Simulation summary

| formula | space group | case | functional | remark | result |
|---|---|---|---|---|---|
| diamond cubic Si | Fd-3m | zinc–vacancy pair, charge -1, spin 1/2, about Cs symmetry, nucleus: Si with 3 Si at 2.35 to 2.39 Å and 1 Zn at 2.73 Å, 5.51 Å from the atom with the most spin | PBEsol on HSE06 geometries | - | net unpaired spin inside the atomic Voronoi polyhedron 0.121 electrons |
| amorphous SiO2 with 4.1 OH per nm² | - | reaction O-H* + (O)2SiCl2* → (O)3SiCl* + HCl (later ligand exchange; following O-H* + SiCl4 → O-SiCl3* + HCl and then O-H* + O-SiCl3* → (O)2SiCl2* + HCl; the grafted Si is bonded to two O of the surface), 1.45 nm² cell | ωB97M-V//r²SCAN+rVV10 with a CCSD(T) cluster correction | r2SCAN+rVV10 missed its lab check on barriers; a higher saddle may lie on the way; may be largely strain; one patch of a glass that a learned potential made | ΔE‡ 2.11 eV; reverse activation energy from the adsorbed products 1.41 eV |
| GaAs (gallium arsenide) | F-43m | Ga vacancy at the As-core 30° Shockley partial, Burgers vector 1/6⟨112⟩, line along ⟨110⟩, glide plane (111), core structure: glide set, with its core atoms paired along the line, one defect per 16.0 Å of line | HSE06 on r²SCAN geometries | the same calculation in r2SCAN missed its lab check in Si; includes the potential of a charged line, which depends on the cell | Eb to the dislocation (Eb > 0 attractive), EF − E_VBM = 0.12 eV 1.06 eV; Eb to the dislocation (Eb > 0 attractive), EF − E_VBM = 0.93 eV 1.11 eV |
| the gas-phase ion-pair formation e⁻ + FeF(CO)3 → Fe(CO)3⁺ + F⁻ + e⁻ | - | - | B2GP-PLYP-D3(BJ)//ωB97X-D3(BJ) | not checked against measurements; a ground state's spin is unsure; spin-contaminated | thermodynamic energy threshold E_thr at 0 K 7.86 eV |
| dissociative attachment process e + BFCl₂ → Cl⁻ + BFCl in the gas phase | - | - | PBE0-D3(BJ)//ωB97X-D3(BJ) | not checked against measurements | thermodynamic energy threshold E_thr at 0 K 1.58 eV |
| Ru(EtCp)2 adsorbed on fluorinated monoclinic ZrO2(-111), with 18.0 F per nm² | - | coverage 0.75 per nm², intact | r²SCAN+rVV10 | not checked against measurements; the surface is metastable, as it has a lower form | adsorption energy E_ads (negative = exothermic) -0.78 eV |
| CH₃CH(CH₂)NC(CH₃)NCH(CH₃)CH₃ on the mixed aluminum/nickel-terminated NiAl (110) surface | - | - | rev-vdW-DF2 | - | shortest C–Al bond length between adsorbate and surface 2.14 Å; shortest C–Ni bond length between adsorbate and surface 2.23 Å; shortest N–Al bond length between adsorbate and surface 1.95 Å; maximum C-C bond length within the adsorbate 1.54 Å; longest intra-adsorbate C-N bond length 1.49 Å |
| stepped H-terminated 4H-SiC(0001) surface with bilayer-high steps | - | reaction SiCl2(g) + H* → SiHCl2* (insertion in a surface bond) at a surface C atom at a step's edge, 2.62 nm² slab cell | r²SCAN+rVV10 | not checked against measurements | forward reaction barrier from the adsorbed state 2.05 eV; energy of the transition state above the separated reactants 1.63 eV; reverse barrier 2.98 eV; overall barrier height, largest energy difference between any state and a later, higher one 2.05 eV |
| CsCl-type CuBe | - | - | DFT (r2SCAN) | not checked against measurements | specific Sharvin conductance, (001) plane 1.14 ×10¹⁵ S/m²; specific Sharvin conductance, (110) plane 1.16 ×10¹⁵ S/m²; specific Sharvin conductance, (111) plane 1.23 ×10¹⁵ S/m²; orientation-averaged ballistic conductance per unit area 1.18 ×10¹⁵ S/m² |
| SiCl₃OCH(CH₂N(CH₃)₂)(CH₃)* → SiCl₂OCH(CH₂N(CH₃)₂)(CH₃)* + Cl* on the Ni/Si-terminated NiSi(111) surface | - | - | harmonic transition-state theory on rev-vdW-DF2 | this method missed its lab check on barriers; it probably has a faster way to split | log10 k_fwd (s⁻¹) at 200 °C 2.7; log10 k_fwd (s⁻¹) at 300 °C 4.5; log10 k_fwd (s⁻¹) at 400 °C 5.7; common logarithm of the rate constant of the back reaction in s⁻¹ per site, at 300 °C and unit coverages -6.1; log10 of the reactive sticking probability at 300 °C -2.3 |
| aqueous Sn-O scission with HF as the etching species (Sn(OH)₃-OSn(OH)₃ cluster for SnO₂) | - | no further explicit waters, etchant at 1 mol/L, a path on which the metal first binds the new group | ωB97M-V/SMD//B3LYP-D4 | this method missed its lab check; the metal has fewer neighbors than in many solids, so may react far more easily than its film; the metal may hold too few waters; ωB97M-V's barriers on metals are below measured ones; forms with a further bridge, which can be much lower, were left out | gas-phase electronic contribution to the activation free energy at 25 °C 52.0 kJ/mol; implicit-solvent correction to the activation free energy at 25 °C 26.4 kJ/mol; zero-point correction to the Gibbs free energy barrier at 25 °C -12.2 kJ/mol; thermal enthalpy contribution to the Gibbs free energy of activation at 25 °C -1.1 kJ/mol; -TΔS term in the Gibbs free energy barrier at 25 °C 1.4 kJ/mol |
| clean (010) facet of β-Ga₂O₃ | - | ligand transfer O* + Hacac → O-H* + acac*, which hands acac to a top Ga atom (originally bonded to 3 O), lateral cell area of 1.37 nm² | HSE06-D3(BJ)//r²SCAN+rVV10 | not checked against measurements; the surface is metastable, as it has a lower form | E_ads before reaction (negative = bound) -1.87 eV; reaction energy relative to the separated reactants -3.24 eV |
| symmetrical tilt grain boundary (11-25)[1-100] in hcp hafnium | - | - | DFT (PBEsol) | not checked against measurements; a lower structure may exist; may depend on the cell's size | work of separation (W_sep) 3.55 J m-2 |
| the gas-phase dissociative ionization e⁻ + MoCl4(NMe2) → MoCl3(NMe2) + Cl⁺ + 2 e⁻ | - | - | B2GP-PLYP-D3(BJ)//ωB97X-D3(BJ) | not checked against measurements; spin-contaminated | thermodynamic energy threshold E_thr at 0 K 15.17 eV |
| gas-phase reaction Ru(EtCp)2 + C6H5OH → Ru(OC6H5)(EtCp) + EtCpH | - | second reactant: a molecular model of a phenolic hydroxyl; surface modeled: an oxidised carbon mask, or a resist; EtCpH: 1-ethylcyclopentadiene | transition-state theory with Eckart tunneling on PW6B95-D3(BJ)//ωB97X-D3(BJ) | not checked against measurements | log10 rate constant (cm3 molecule-1 s-1, 100 °C, high-P limit) -41.7; log10 rate constant (cm3 molecule-1 s-1, 200 °C, high-P limit) -36.2; log10 rate constant (cm3 molecule-1 s-1, 300 °C, high-P limit) -32.6; log10 rate constant (cm3 molecule-1 s-1, 400 °C, high-P limit) -30.0 |
| clean wurtzite ZnO(10-10) surface | - | ligand transfer O* + SiF4 → O-SiF3* + F*, which hands F to a top Zn atom (originally bonded to 3 O), lateral cell area of 1.34 nm² | r²SCAN+rVV10 | - | d_F-Zn (new bond, product) 2.13 Å; d_Si-O (new bond, product) 1.61 Å |
| pristine (001) facet of C54-type TiSi₂ | - | Si atom (in SiH2; bonded to 2 H, and to 2 Si and Ti of the surface) of reacted SiH2Cl2 (split into SiH2 (on Si and Ti) and 2 × Cl (on Ti)), coverage = 0.64/nm2 | RPBE ΔSCF on r²SCAN+rVV10 geometries | its lab check passed, but had no case like this; the thin slab distorts; the surface is metastable, as it has a lower form; other products may be lower | binding energy of the Si 2p3/2 photoemission line (zero at the Fermi level, calibrated using one measured line) 99.44 eV; binding energy offset of the silicon 2p3/2 photoemission peak from the substrate's own peak 0.36 eV |
| O interstitial in amorphous In-Ga-O (In:Ga = 3:1) | - | at a site where it rests at charge 0 as a peroxide ion, with O bonded to In at 2.16 Å, In at 2.25 Å, In at 2.45 Å, and O bonded to Ga at 2.01 Å, In at 2.10 Å | hybrid DFT (HSE06) | a learned potential made the glass; not checked against measurements, and a related check on crystals missed; a single hole may be bound too weakly; one site in one model; a lower form of another sort isn't counted | (0/-1) CTL below the CBM -0.24 eV; (-1/-2) CTL below the CBM 1.24 eV; acceptor ionization energy (0/-1) 2.47 eV; (-1/-2) CTL above the VBM 0.99 eV |
| single gas-phase pair of neutral Cr and Ta atoms | - | lowest electronic state found, head-on collision, vs. center-of-mass energy | scalar-relativistic LDA | not checked against measurements; lacks spin-orbit coupling, which matters here | r_min at 1 eV 1.504 Å; r_min at 3 eV 1.460 Å; r_min at 10 eV 1.364 Å; r_min at 30 eV 1.224 Å; r_min at 100 eV 1.025 Å |
| Nb2P | Pmma | - | optB88-vdW//rev-vdW-DF2 | not checked against measurements | E_form (from solid Nb and black phosphorus) -0.8 eV/atom |
| isolated W adatom on Cu(100) with 25% Al in the top layer | - | - | r²SCAN+rVV10 | the adatom is metastable, as it's lower once it enters or rearranges the surface; functionals disagree on its spin; the added element's arrangement is assumed | closest Cu separation at the energetically most favourable adsorption site 2.50 Å; Δz from the clean surface's topmost atom, at the most stable binding site 1.72 Å; Bader charge at the preferred adsorption site -0.21 e; absolute value of the Hirshfeld-projected spin moment on the adatom, most stable site 3.22 μ_B |
| NO₃⁻ binding to [Co(NO₃)(H₂O)₅]⁺ in water to give [Co(NO₃)₂(H₂O)₃] with release of 2 H₂O | - | ligand, in any protonation state: nitrate | LC-ωPBE-D3(BJ)/SMD//B3LYP-D4 with no outer waters | the same calculation in ωB97M-V/SMD missed its lab check; the method's mean absolute error on like measurements is 8.8 log units | log₁₀ K_bind (25 °C) 0.6 |
| a shorted capacitor of tetragonal (P4mm) PbTiO3 (001) between Pd(001) electrodes | - | 17 cation planes thick, ending in TiO2, fcc Pd strained to fit the film, abrupt single-domain model | r²SCAN+rVV10 | not checked against measurements; carriers spilled into the film in r2SCAN+rVV10, so barriers and fields reflect a pinned band edge, not the interface | out-of-plane polarization ratio P_mid-film/P_bulk 82 % |
| rock-salt SrO | - | stress-free, space group Fm-3m | r²SCAN+rVV10 | not checked against measurements | mean bond distance around Sr 2.571 Å; ECN of Sr 6 |